Calculated properties

| Crystal | Space group | System | Theory | Remark | Result | lab value |
|---|---|---|---|---|---|---|
| GaO$_2$Si | P1 | - | DFT (r2SCAN) | - | density 3.29 g/cm³; energy above competing phases 57 meV/atom; cohesive energy 5.51 eV/atom; states at Fermi level 0.07 per eV per atom | - |
| Nb-Rh-Pd compound NbRh$_2$Pd | R-3m | (0001)-oriented surface | DFT (r2SCAN) | - | surface energy 2.15 J/m2 | - |
| yttrium manganese carbide YMnC | P4$_2$/nnm | (112)-oriented surface | DFT (r2SCAN) | - | surface energy 1.36 J/m2 | - |
| aluminum carbide Al$_4$C$_7$ | R-3m | spin-unpolarized | r2SCAN+rVV10 | - | volume 11.8 Å³/atom | - |
| CuF$_2$MgO | Pnnm | - | DFT (r2SCAN) | the magnetic order is undecided | largest atomic moment 0.16 μB; magnetisation 0.00 T; size of the spin polarisation at Fermi level 99 %; lead of parallel spins over the best other order 0.0 meV per magnetic atom | - |
| strontium rhodium oxide Sr$_2$RhO$_5$ | P2$_1$/c | (100)-oriented surface | DFT (r2SCAN) | - | surface energy 0.63 J/m2 | - |
| AsSbSn$_3$ | R-3m | - | r2SCAN+rVV10 | - | volume 26.6 Å³/atom | - |
| BiNbO3 | P21 | - | r2SCAN+rVV10 | - | density 7.34 g/cm³; energy above competing phases 43 meV/atom; cohesive energy 5.84 eV/atom; states at Fermi level 0.06 per eV per atom | - |
| Co-Rh-Ir-Be compound Co$_4$Rh$_4$IrBe$_3$ | P4/mmm | - | DFT (r2SCAN) | - | density 10.50 g/cm³; cohesive energy 5.23 eV/atom; states at Fermi level 0.638 per eV per atom | - |
| strontium tantalum oxide SrTa$_3$O$_4$ | C2/m | - | DFT (r2SCAN) | - | energy of formation -2.52 eV/atom | - |
| rhodium tungsten oxide Rh$_2$WO$_6$ | P4$_2$/mnm | - | r2SCANh | - | net moment 0.00 μB/atom | - |
| Sr-Cr-Ga compound SrCr$_3$Ga$_5$ | P3m1 | - | DFT (r2SCAN) | - | net moment 0.01 μB/atom | - |
| yttrium titanium fluoride Y$_6$TiF$_{22}$ | P-1 | - | r2SCAN+rVV10 | - | volume 12.7 Å³/atom | - |
| BeSb$_2$Si$_2$ | F222 | - | r2SCAN+rVV10 | - | calculated least direct gap 0.47 eV | - |
| indium tin telluride InSnTe | R-3m | - | optB86b-vdW | - | energy of formation -0.17 eV/atom | - |
| NaZnSiO3(OH) | P212121 | - | hybrid DFT (HSE06) | - | calculated least direct gap 5.38 eV | - |
| Dy-Mo-Fe compound DyMo$_2$Fe$_{10}$ | Immm | (010)-oriented surface | DFT (r2SCAN) | - | surface energy 2.37 J/m2 | - |
| aluminum molybdenum oxide Al$_2$Mo$_4$O$_9$ | P-3c1 | - | hybrid DFT (HSE06) | - | volume 10.1 Å³/atom | - |
| PaIr3B2 | P6/mmm | - | DFT (r2SCAN) | - | energy of formation -0.71 eV/atom | - |
| tantalum cobalt boride TaCoB | P-62m | - | DFT (r2SCAN) | - | bulk modulus 286 GPa | - |
| Cd$_2$ClP | P-4m2 | - | r2SCAN+rVV10 | - | density 4.52 g/cm³; energy above competing phases 55 meV/atom; cohesive energy 2.45 eV/atom | - |
| iron vanadium oxide Fe$_2$VO$_5$ | Cmc2$_1$ | - | r2SCAN+U | - | net moment 0.00 μB/atom | - |
| lanthanum aluminum oxide LaAlO$_3$ | Cmcm | - | DFT (r2SCAN) | - | energy of formation -3.40 eV/atom | La2Al2O6 (R-3c): formation enthalpy = -3588 kJ/mol (298 K) |
| Cu$_4$Fe$_3$MnO$_{20}$Y$_8$ | Pm | - | r2SCAN+U | - | volume 13.8 Å³/atom | - |
| cesium indium antimonide Cs$_6$InSb$_3$ | P2$_1$/m | - | r2SCAN+rVV10 | - | bulk modulus 15 GPa | - |
| chromium iron arsenide CrFe$_3$As$_3$ | C2/m | - | r2SCAN+rVV10 | - | energy of formation -0.13 eV/atom | - |
| CsFeMoO5 | P31 | - | DFT (r2SCAN) | - | density 3.55 g/cm³; energy above competing phases 55 meV/atom; cohesive energy 5.17 eV/atom | - |
| titanium aluminum nitride Ti$_4$Al$_2$N | P-3m1 | (01-13)-oriented surface | DFT (r2SCAN) | - | surface energy 1.84 J/m2 | - |
| niobium ruthenium sulfide NbRuS$_4$ | C2/m | - | r2SCAN+rVV10 | - | volume 18.9 Å³/atom | - |
| barium chromium ruthenium oxide BaCr$_2$RuO$_6$ | C2/m | - | r2SCAN+U | the magnetic order is undecided | largest atomic moment 2.40 μB; magnetisation 0.33 T; lead of parallel spins over the best other order -40 meV per magnetic atom | - |
| NaCl-type LaSb | - | - | DFT (r2SCAN) | - | density 6.12 g/cm³; energy above competing phases -291 meV/atom; cohesive energy 4.77 eV/atom; states at Fermi level 0.06 per eV per atom | cohesive energy = 913 kJ/mol (heats of formation) |
| scandium germanide Sc$_3$Ge | P2$_1$/m | - | DFT (r2SCAN) | - | shear modulus 37 GPa; Young's modulus 94 GPa | - |